Simulation summary

PET-MAD-S 1.6 (machine-learned potential) predicts that Ag3HF2 in P-3m1, No. 164 has a Voigt–Reuss–Hill shear modulus of 8.00 GPa, a Young's modulus (Voigt–Reuss–Hill average) of 23.22 GPa, an elastic stiffness coefficient c11 of 79.92 GPa, an elastic stiffness coefficient c12 of 64.14 GPa, an elastic stiffness coefficient c13 of 83.88 GPa and an elastic stiffness coefficient c33 of 159.0 GPa. PET-OMat-S (machine-learned potential) predicts that TiGaSb in P4/nmm, No. 129 has a Voigt–Reuss–Hill shear modulus of 39.90 GPa, a Young's modulus (Voigt–Reuss–Hill average) of 103.6 GPa, an elastic stiffness coefficient c11 of 111.5 GPa, an elastic stiffness coefficient c12 of 77.49 GPa, an elastic stiffness coefficient c13 of 62.54 GPa and an elastic stiffness coefficient c33 of 143.5 GPa. PET-MAD-S 1.6 (machine-learned potential) predicts that AlB4N5 in I-4m2 has a Voigt–Reuss–Hill shear modulus of 273.6 GPa, a Young's modulus (Voigt–Reuss–Hill average) of 637.2 GPa, an elastic stiffness coefficient c11 of 748.4 GPa, an elastic stiffness coefficient c12 of 17.84 GPa, an elastic stiffness coefficient c13 of 167.5 GPa and an elastic stiffness coefficient c33 of 651.0 GPa. PET-MAD-S 1.6 (machine-learned potential) predicts that ordered Cs0.75Na0.25Au in Pm-3m, No. 221 has a Voigt–Reuss–Hill shear modulus of 6.33 GPa, a Young's modulus (Voigt–Reuss–Hill average) of 16.30 GPa, an elastic stiffness coefficient c11 of 32.79 GPa, an elastic stiffness coefficient c12 of 2.72 GPa, an elastic stiffness coefficient c44 of 3.23 GPa and a VRH Poisson's ratio of 0.287. PET-OMat-S (machine-learned potential) gives La2SbSe in P4/mmm, No. 123 a Voigt–Reuss–Hill shear modulus of 30.16 GPa, a Young's modulus (Voigt–Reuss–Hill average) of 77.43 GPa, an elastic stiffness coefficient c11 of 97.84 GPa, an elastic stiffness coefficient c12 of 63.20 GPa, an elastic stiffness coefficient c13 of 15.95 GPa and an elastic stiffness coefficient c33 of 151.7 GPa. PET-OMAD-S (machine-learned potential) gives Au3Zn in P4/mmm, No. 123 a Voigt–Reuss–Hill shear modulus of 19.88 GPa, a Young's modulus (Voigt–Reuss–Hill average) of 57.13 GPa, an elastic stiffness coefficient c11 of 164.7 GPa, an elastic stiffness coefficient c12 of 142.4 GPa, an elastic stiffness coefficient c13 of 145.7 GPa and an elastic stiffness coefficient c33 of 155.8 GPa. B3LYP gives Sr2Sn3O8 in C2/m, No. 12 a Voigt–Reuss–Hill shear modulus of 46.44 GPa, a Young's modulus (Voigt–Reuss–Hill average) of 121.8 GPa, an ω_max(Γ) of the simulation cell of 609.8 cm⁻¹, a VRH Poisson's ratio of 0.311, an isotropic aggregate VP of 5.556 km s⁻¹ and a transverse acoustic velocity vT in polycrystalline form of 2.907 km s⁻¹. PET-OMAD-S (machine-learned potential) predicts that Ag2HgSnTe4 in I-42m, No. 121 has a Voigt–Reuss–Hill shear modulus of 11.96 GPa, a Young's modulus (Voigt–Reuss–Hill average) of 32.71 GPa, an elastic stiffness coefficient c11 of 50.49 GPa, an elastic stiffness coefficient c12 of 36.96 GPa, an elastic stiffness coefficient c13 of 36.46 GPa and an elastic stiffness coefficient c33 of 49.51 GPa. PET-OMat-S (machine-learned potential) predicts that Sc2InYN4 in Cm has a Voigt–Reuss–Hill shear modulus of 102.1 GPa, a Young's modulus (Voigt–Reuss–Hill average) of 254.4 GPa, a VRH Poisson's ratio of 0.245, an isotropic aggregate VP of 7.285 km s⁻¹, a transverse acoustic velocity vT in polycrystalline form of 4.231 km s⁻¹ and a Debye characteristic temperature from elastic data of 598.7 K. PET-OMAD-S (machine-learned potential) predicts that InB4PSb3As in P1, No. 1 has a Voigt–Reuss–Hill shear modulus of 65.48 GPa, a Young's modulus (Voigt–Reuss–Hill average) of 160.5 GPa, an ω_max(Γ) of the simulation cell of 645.9 cm⁻¹, a mixing energy relative to InB4PSb4 and InB4PAs4 in the I-4 structure of 14.13 meV/atom, a VRH Poisson's ratio of 0.226 and a hardness (Vickers, empirical estimate) of 9.887 GPa. CHGNet 0.3.0 (machine-learned potential) predicts that RbNiSbF6 in P3, No. 143 has a Voigt–Reuss–Hill shear modulus of 7.22 GPa, a Young's modulus (Voigt–Reuss–Hill average) of 18.96 GPa, an elastic stiffness coefficient c11 of 42.33 GPa, an elastic stiffness coefficient c12 of 22.44 GPa, an elastic stiffness coefficient c13 of 10.20 GPa and an elastic stiffness coefficient c33 of 13.94 GPa. PET-OMAD-S (machine-learned potential) predicts that HfNb3Ti2N6 in P3m1, No. 156 has a Voigt–Reuss–Hill shear modulus of 144.2 GPa, a Young's modulus (Voigt–Reuss–Hill average) of 367.2 GPa, an elastic stiffness coefficient c11 of 475.8 GPa, an elastic stiffness coefficient c12 of 168.2 GPa, an elastic stiffness coefficient c13 of 161.5 GPa and an elastic stiffness coefficient c33 of 493.5 GPa.